Calculations on tetragonal In₂RhV₅ [P4̄m2, tetragonal] with MACE-MPA-0 (machine-learned potential) (remark: without LO-TO splitting) yield a maximum zone-center phonon frequency (no LO-TO splitting) of 208 cm^-1.
Calculations on La2Pd2Tl [P4/mbm] with AM05 (remark: doubtful) yield a N(E) within ~0.2 eV of EF of 0.559 states/eV per atom.